Computed values

Q: What does PBEsol give for La2Sn2O7 [Fd-3m]?
A: The hole mass (harmonic mean over directions) is 1.057 m_e.